IrIn3 [P42/mnm], Ge substituting for In (8-fold site), 1 in 24 by hybrid DFT (HSE06) → electronic DOS in a window of about ±0.4 eV centered on the Fermi energy 0.234 states/eV per atom
Sr₂PdO₄ [Pbam] by hybrid DFT (HSE06) → cell volume per atom 14.0 Å³/atom
InGa₃N₂As₂ [R3m] by DFT (r2SCAN) → elastic stiffness c44 37.44 GPa, Hill-averaged Poisson ratio 0.290, Vickers hardness (empirical model) 6.704 GPa, aggregate compressional wave velocity VP 5.068 km/s, polycrystalline transverse sound velocity 2.758 km/s, Debye temperature from elastic constants 350.5 K
V₄Cr₅ [I4/mmm], (110) surface, 6.1 Å thick film by DFT (LDA) → electronic DOS in a window of about ±0.2 eV centered on the Fermi energy 1.304 states/eV per atom
Sc₂Ni₂Si [Immm], substitutional Ga on the Si site, 25% Ga-doped by DFT (r2SCAN) → unit cell dimension a 3.952 Å, cell parameter along the b axis 5.001 Å, lattice parameter c 7.783 Å, ⟨dNN⟩ (dopant site, 4-fold coordination) 2.412 Å, relative change in volume per atom 0.823 %
BaPtZn₃ [I4mm] by PET-OMAD-S (machine-learned potential) → cell volume per atom 20.7 Å³/atom
rhombohedral BaBiO3 [R-3] by r²SCAN+D3(BJ) → calculated largest gap near EF 0.372 eV, calculated highest occupied to lowest unoccupied eigenvalue gap 0.372 eV
MoRuAl₄ [Cmmm], (010) surface, 4.2 Å thick film by DFT (PBEsol) → average nearest-neighbour interatomic distance 2.572 Å, separation of the film's two opposite outermost atomic planes 2.563 Å, smallest interatomic separation 2.561 Å
NiAl₇ [Fm3̄m], substitutional Sn on the Al site (next to 12 Al), substituted fraction x = 1/28 by MS-PBEl (remark: doubtful: it includes the strain energy of another functional's geometry) → substitution energy 1.13 eV
Au₃In₃BiSb₂ [P3m1], substitutional Ga on the Au site (next to 4 In and 4 Sb), substituted fraction x = 1/12 by optB88-vdW (remark: doubtful: it includes the strain energy of another functional's geometry) → substitution energy 0.68 eV
WPt₃Ni [C2/c], (010) surface, 13.7 Å thick film by DFT (r2SCAN) → E_surf 2.38 J/m2
CaYSeS [R3m], (11-20) surface, 7.9 Å film by TM → calculated bandgap energy 0.00 eV
Ag₆InSb [P4/mmm], neutral In interstitial, supercell of 32 atoms by DFT (r2SCAN) → maximum atomic displacement in the host lattice 0.604 Å
ScTiPd₆ [P4/mmm], substitutional Co on the Pd site (next to 8 Pd and 4 Ti), substituted fraction x = 1/24 by DFT (r2SCAN) → spin polarization near EF -17.95 %, max. atomic spin moment ms 2.041 Bohr magnetons
MgCd₂ZnSe₄ [P3m1], substitutional Bi on the Se site (next to 3 Mg and 1 Zn), substituted fraction x = 1/16 by DFT (PBEsol) (remark: doubtful: the moment doesn't fit the electron count, so bands are partly filled on this k-mesh) → calculated highest occupied to lowest unoccupied eigenvalue gap 0.000 eV
Nb5Bi [Cmmm], (100) surface, 9.2 Å film by DFT (r2SCAN) → average nearest-neighbour interatomic distance 2.827 Å, separation of the film's two opposite outermost atomic planes 7.540 Å, smallest interatomic separation 2.762 Å
Mg₃CdSn₂O₆ [Pm], neutral O vacancy (site 4 of 6), supercell of 24 atoms by HSE06+D3 → calculated largest gap near EF 1.235 eV, calculated highest occupied to lowest unoccupied eigenvalue gap 0.571 eV, total spin moment per cell 0.000 Bohr magnetons, max. atomic spin moment ms 0.000 Bohr magnetons
V₅GaB₂ [I4/mcm] by SCAN+rVV10 → electronic DOS in a window of about ±0.4 eV centered on the Fermi energy 0.569 states/eV per atom
Cs₂NaFeCl₆ [I4/mmm], substitutional Br on the Cl site, substituted fraction x = 1/18 by DFT (r2SCAN) → unit cell dimension a 7.365 Å, lattice parameter c 10.36 Å, average distance from the dopant site to its nearest neighbor 2.548 Å, relative change in volume per atom 1.031 %
Rb₄CuSi₂O₇ [P1̄], neutral O vacancy (site 3 of 4), supercell of 28 atoms by DFT (r2SCAN) → total spin moment per cell 2 Bohr magnetons, max. atomic spin moment ms 0.620 Bohr magnetons
Au4Zn [R-3m], (10-11) surface, 7.5 Å film by HISS → electronic DOS in a window of about ±0.2 eV centered on the Fermi energy 0.278 states/eV per atom
Cd₂ZnSSe₂ [P3m1] by hybrid DFT (HSE06) → enthalpy of formation -0.80 eV atom⁻¹
TiMoN [P4/nmm] by DFT (r2SCAN) → unit cell dimension a 3.059 Å, lattice parameter c 7.595 Å
TaWS₂Te₂ [P6̄m2], substitutional P on the Te site, substituted fraction x = 1/8 by vdW-DF2 → electronic DOS in a window of about ±0.4 eV centered on the Fermi energy 0.555 states/eV per atom
CsTaCl₆ [C2/m] by hybrid DFT (HSE06) → cell volume per atom 36.0 Å³/atom
Ba3Sn8Bi [P3m1] by DFT (PBEsol) → enthalpy of formation -0.47 eV atom⁻¹
Ti₃Ni₅ [P4/mmm], (110) surface, 10.8 Å thick film by hybrid DFT (HSE06) (remark: doubtful: it includes the strain energy of another functional's geometry) → E_surf 1.98 J/m2
Ca₂Pt₇GaP₃ [I4̄m2], neutral antisite Ga on the Pt sublattice (site 1 of 4), relative to the pure elements, supercell of 26 atoms by MACE-MPA-0 (machine-learned potential) → defect formation enthalpy ΔHf 0.74 eV
Mg₃CdZn₂Se₆ [Cm], neutral interstitial F, supercell of 36 atoms by DFT (r2SCAN) → maximum atomic displacement in the host lattice 0.449 Å
RuPdGaAl [Pmmm], Cd substituting for Ga, 1 in 8 by MACE-MPA-0 (machine-learned potential) → substitution energy 1.30 eV
Hf₂MnIr [P4/mmm], (110) surface, 4.5 Å thick film by DFT (PBEsol) → work function Φ 3.98 eV
Pt₂Pd₅ [C2/m], (001) surface, 6.1 Å thick film by WC (remark: doubtful: it includes the strain energy of another functional's geometry) → E_surf 2.12 J/m2